formula  case  theory  remark  result
bare α-Al2O3(1-102)  ordered monolayer of the sulfonic acid C6H6O3S (R-SO3H → RSO3* + H*, R = phenyl, H* on a surface anion), 2.74 molecules per nm², 2 per cell  rev-vdW-DF2  -  average number of bonds to the surface 2 per molecule; average adsorbate–substrate bond length d(O–Al) 1.91 Å
adsorbate-free AlN(10-10)  ordered monolayer of the thiol C2H6S (R-SH → RS* + H*, R = ethyl, H* on a surface anion), areal density 4.32 nm⁻², 2-molecule supercell  rev-vdW-DF2  -  average number of bonds to the surface 1.5 per molecule; average adsorbate–substrate bond length d(S–Al) 2.39 Å
unmodified rhenium (0001)  ordered monolayer of the amine C6H7N (R-NH2 → RNH2*, R = phenyl), areal density 3.81 nm⁻², 2-molecule supercell  rev-vdW-DF2  not every molecule is bonded to the surface; a ring has leant over, and binds through its carbons  average number of bonds to the surface 4.5 per molecule; average adsorbate–substrate bond length d(C–Re) 2.46 Å; d(N_mol–Re_surf) 2.28 Å
unmodified cobalt (0001)  ordered monolayer of the alkyne C8H6 (R-C≡CH → RCC* + ½ H2, R = phenyl), areal density 4.76 nm⁻², 2-molecule supercell  rev-vdW-DF2  -  average number of bonds to the surface 6 per molecule; average adsorbate–substrate bond length d(C–Co) 2.00 Å
adsorbate-free MgO(100)  ordered monolayer of the sulfonic acid C6H6O3S (R-SO3H → RSO3* + H*, R = phenyl, H* on a surface anion), areal density 3.25 nm⁻², 2-molecule supercell  rev-vdW-DF2  -  average number of bonds to the surface 3 per molecule; average adsorbate–substrate bond length d(O–Mg) 2.24 Å
adsorbate-free NiAl(110)  ordered monolayer of the thiol C2H6S (R-SH → RS* + ½ H2, R = ethyl), areal density 4.33 nm⁻², 1-molecule supercell  rev-vdW-DF2  -  average number of bonds to the surface 2 per molecule; d(S_mol–Ni_surf) 2.29 Å; d(S_mol–Al_surf) 2.37 Å